DFT results

We ran r²SCAN+rVV10 on Sn2BaSb2 [R-3m] and found that its electron occupation of the 5p subshell per barium atom is 6.0, its centre of gravity of the occupied Ba 5p states with respect to the Fermi energy is -14.47 eV, its electron occupation of the 5s subshell per tin atom is 1.7, its centre of gravity of the occupied Sn 5s states with respect to the Fermi energy is -7.14 eV, its electron occupation of the 5p subshell per tin atom is 2.3 and its centre of gravity of the occupied Sn 5p states with respect to the Fermi energy is -3.74 eV. We ran DFT (r2SCAN) on Sn2Au8Pd [Immm] and found that its electron occupation of the 4d subshell per palladium atom is 9.5, its centre of gravity of the occupied Pd 4d states with respect to the Fermi energy is -2.20 eV, its electron occupation of the 5d subshell per gold atom is 9.7, its centre of gravity of the occupied Au 5d states with respect to the Fermi energy is -4.52 eV, its electron occupation of the 5s subshell per tin atom is 1.7 and its centre of gravity of the occupied Sn 5s states with respect to the Fermi energy is -7.18 eV. When GaTi4N2 [Cmcm] is calculated with DFT (r2SCAN), the electron occupation of the 3d subshell per titanium atom is 2.7, the centre of gravity of the occupied Ti 3d states with respect to the Fermi energy is -2.47 eV, the electron occupation of the 4s subshell per gallium atom is 1.2, the centre of gravity of the occupied Ga 4s states with respect to the Fermi energy is -7.15 eV, the electron occupation of the 4p subshell per gallium atom is 2.6 and the centre of gravity of the occupied Ga 4p states with respect to the Fermi energy is -2.63 eV. We ran DFT (r2SCAN) on Rh6LaGeSi3 [P-6m2] and found that its electron occupation of the 4s subshell per germanium atom is 1.3, its centre of gravity of the occupied Ge 4s states with respect to the Fermi energy is -9.93 eV, its electron occupation of the 4p subshell per germanium atom is 2.7, its centre of gravity of the occupied Ge 4p states with respect to the Fermi energy is -4.64 eV, its electron occupation of the 3p subshell per silicon atom is 2.6 and its centre of gravity of the occupied Si 3p states with respect to the Fermi energy is -4.14 eV. We ran DFT (r2SCAN) on Ga3Ni4V [P4/mmm] and found that its electron occupation of the 3d subshell per vanadium atom is 3.9, its centre of gravity of the occupied V 3d states with respect to the Fermi energy is -2.13 eV, its electron occupation of the 3d subshell per nickel atom is 8.9, its centre of gravity of the occupied Ni 3d states with respect to the Fermi energy is -2.34 eV, its electron occupation of the 4s subshell per gallium atom is 1.1 and its centre of gravity of the occupied Ga 4s states with respect to the Fermi energy is -7.89 eV. When PbMg3(CO3)4 [R32] is calculated with DFT (r2SCAN), the electron occupation of the 6s subshell per lead atom is 1.9, the occupied Pb 6s band center relative to the valence band maximum is -5.00 eV, the electron occupation of the 6p subshell per lead atom is 0.8, the occupied Pb 6p band center relative to the valence band maximum is -4.37 eV, the electron occupation of the 2p subshell per carbon atom is 1.4 and the occupied C 2p band center relative to the valence band maximum is -6.47 eV. When BaO2F [Cm] is calculated with DFT (r2SCAN), the electron occupation of the 5p subshell per barium atom is 5.9, the occupied Ba 5p band center relative to the valence band maximum is -11.57 eV, the electron occupation of the 2p subshell per oxygen atom is 4.2, the occupied O 2p band center relative to the valence band maximum is -4.50 eV, the electron occupation of the 2p subshell per fluorine atom is 5.8 and the occupied F 2p band center relative to the valence band maximum is -3.49 eV. We ran DFT (r2SCAN) on AlZn2PdLa [Imm2] and found that its electron occupation of the 3d subshell per zinc atom is 9.9, its centre of gravity of the occupied Zn 3d states with respect to the Fermi energy is -7.35 eV, its electron occupation of the 3p subshell per aluminum atom is 2.7 and its centre of gravity of the occupied Al 3p states with respect to the Fermi energy is -2.65 eV. We ran DFT (r2SCAN) on RhMnBaAs2 [I-4m2] and found that its electron occupation of the 4s subshell per arsenic atom is 1.7, its centre of gravity of the occupied As 4s states with respect to the Fermi energy is -11.43 eV, its electron occupation of the 4p subshell per arsenic atom is 4.1 and its centre of gravity of the occupied As 4p states with respect to the Fermi energy is -3.50 eV. When Cu3LaS3 [R-3] is calculated with DFT (r2SCAN), the electron occupation of the 5d subshell per lanthanum atom is 2.0, the electron occupation of the 4f subshell per lanthanum atom is 0.3, the occupied La 4f band center relative to the valence band maximum is -1.88 eV, the electron occupation of the 3d subshell per copper atom is 9.7, the occupied Cu 3d band center relative to the valence band maximum is -2.17 eV and the electron occupation of the 3p subshell per sulfur atom is 4.8. When HgCu2F4 [C2/c] is calculated with DFT (r2SCAN), the electron occupation of the 3d subshell per copper atom is 9.2, the centre of gravity of the occupied Cu 3d states with respect to the Fermi energy is -2.87 eV, the electron occupation of the 5d subshell per mercury atom is 10, the centre of gravity of the occupied Hg 5d states with respect to the Fermi energy is -6.46 eV, the electron occupation of the 2p subshell per fluorine atom is 5.7 and the centre of gravity of the occupied F 2p states with respect to the Fermi energy is -5.40 eV. When Sn2Zn3PtNi [P63/mmc] is calculated with DFT (r2SCAN), the electron occupation of the 3d subshell per nickel atom is 9.1, the centre of gravity of the occupied Ni 3d states with respect to the Fermi energy is -1.97 eV, the electron occupation of the 5d subshell per platinum atom is 9.1, the centre of gravity of the occupied Pt 5d states with respect to the Fermi energy is -3.96 eV, the electron occupation of the 3d subshell per zinc atom is 10 and the centre of gravity of the occupied Zn 3d states with respect to the Fermi energy is -7.71 eV. When In3Rh4Y2 [Cmce] is calculated with DFT (r2SCAN), the electron occupation of the 4d subshell per yttrium atom is 1.9, the centre of gravity of the occupied Y 4d states with respect to the Fermi energy is -2.51 eV, the electron occupation of the 4d subshell per rhodium atom is 8.5, the centre of gravity of the occupied Rh 4d states with respect to the Fermi energy is -2.24 eV, the electron occupation of the 5s subshell per indium atom is 1.1 and the centre of gravity of the occupied In 5s states with respect to the Fermi energy is -6.32 eV. When Bi2Ca2O2Se3 [C2/m] is calculated with DFT (r2SCAN), the electron occupation of the 6s subshell per bismuth atom is 1.8, the occupied Bi 6s band center relative to the valence band maximum is -10.23 eV, the electron occupation of the 6p subshell per bismuth atom is 1.8, the occupied Bi 6p band center relative to the valence band maximum is -4.07 eV, the electron occupation of the 2p subshell per oxygen atom is 5.2 and the occupied O 2p band center relative to the valence band maximum is -3.53 eV. When Bi5Fe2Hf4 [P2/m] is calculated with r²SCAN+rVV10, the electron occupation of the 5d subshell per hafnium atom is 3.0, the centre of gravity of the occupied Hf 5d states with respect to the Fermi energy is -2.42 eV, the electron occupation of the 3d subshell per iron atom is 6.9, the centre of gravity of the occupied Fe 3d states with respect to the Fermi energy is -2.19 eV, the electron occupation of the 6s subshell per bismuth atom is 1.8 and the centre of gravity of the occupied Bi 6s states with respect to the Fermi energy is -10.89 eV. We ran DFT (r2SCAN) on CaScTaIr2 [I-4m2] and found that its electron occupation of the 3d subshell per scandium atom is 1.9, its centre of gravity of the occupied Sc 3d states with respect to the Fermi energy is -2.42 eV, its electron occupation of the 5d subshell per tantalum atom is 4.0, its centre of gravity of the occupied Ta 5d states with respect to the Fermi energy is -2.55 eV, its electron occupation of the 5d subshell per iridium atom is 8.1 and its centre of gravity of the occupied Ir 5d states with respect to the Fermi energy is -3.09 eV. When C3H7CdNO6 [Pna21] is calculated with r²SCAN+rVV10, the electron occupation of the 2p subshell per nitrogen atom is 4.2, the occupied N 2p band center relative to the valence band maximum is -6.90 eV, the electron occupation of the 1s subshell per hydrogen atom is 0.6, the occupied H 1s band center relative to the valence band maximum is -6.21 eV, the electron occupation of the 4d subshell per cadmium atom is 10 and the occupied Cd 4d band center relative to the valence band maximum is -5.66 eV. We ran DFT (r2SCAN) on GaIr2Ni5Si2 [P4/mbm] and found that its electron occupation of the 3d subshell per nickel atom is 8.9, its centre of gravity of the occupied Ni 3d states with respect to the Fermi energy is -2.09 eV, its electron occupation of the 5d subshell per iridium atom is 8.1, its centre of gravity of the occupied Ir 5d states with respect to the Fermi energy is -3.21 eV, its electron occupation of the 4s subshell per gallium atom is 1.3 and its centre of gravity of the occupied Ga 4s states with respect to the Fermi energy is -7.29 eV. We ran r²SCAN+rVV10 on SnTe2 [I4/mmm] and found that its electron occupation of the 5s subshell per tin atom is 1.8, its centre of gravity of the occupied Sn 5s states with respect to the Fermi energy is -5.95 eV, its electron occupation of the 5p subshell per tin atom is 2.0, its electron occupation of the 5s subshell per tellurium atom is 1.9, its centre of gravity of the occupied Te 5s states with respect to the Fermi energy is -11.03 eV and its electron occupation of the 5p subshell per tellurium atom is 4.2. When CuPdHf [P4/nmm] is calculated with DFT (r2SCAN), the electron occupation of the 5d subshell per hafnium atom is 3.1, the centre of gravity of the occupied Hf 5d states with respect to the Fermi energy is -2.84 eV, the electron occupation of the 4d subshell per palladium atom is 9.2, the centre of gravity of the occupied Pd 4d states with respect to the Fermi energy is -3.71 eV, the electron occupation of the 3d subshell per copper atom is 9.7 and the centre of gravity of the occupied Cu 3d states with respect to the Fermi energy is -3.50 eV. We ran DFT (r2SCAN) on Zn4Cu2Ni3 [C2/m] and found that its electron occupation of the 3d subshell per nickel atom is 9.1, its centre of gravity of the occupied Ni 3d states with respect to the Fermi energy is -1.60 eV, its electron occupation of the 3d subshell per copper atom is 9.8, its centre of gravity of the occupied Cu 3d states with respect to the Fermi energy is -3.36 eV, its electron occupation of the 3d subshell per zinc atom is 10 and its centre of gravity of the occupied Zn 3d states with respect to the Fermi energy is -7.60 eV. When Sr2NiPuO6 [P21/c] is calculated with r²SCAN+U, the electron occupation of the 3d subshell per nickel atom is 8.2, the occupied Ni 3d band center relative to the valence band maximum is -3.15 eV, the electron occupation of the 6d subshell per plutonium atom is 1.7, the occupied Pu 6d band center relative to the valence band maximum is -3.89 eV, the electron occupation of the 5f subshell per plutonium atom is 4.7 and the occupied Pu 5f band center relative to the valence band maximum is -2.25 eV. We ran DFT (r2SCAN) on Ru19Gd5P12 [P-62m] and found that its electron occupation of the 5d subshell per gadolinium atom is 2.2, its centre of gravity of the occupied Gd 5d states with respect to the Fermi energy is -2.88 eV, its electron occupation of the 4f subshell per gadolinium atom is 7.1, its centre of gravity of the occupied Gd 4f states with respect to the Fermi energy is -4.74 eV, its electron occupation of the 4d subshell per ruthenium atom is 7.4 and its centre of gravity of the occupied Ru 4d states with respect to the Fermi energy is -2.62 eV. We ran r²SCAN+rVV10 on In3BiSe6 [P21/m] and found that its electron occupation of the 4p subshell per selenium atom is 4.5 and its occupied Se 4p band center relative to the valence band maximum is -2.07 eV.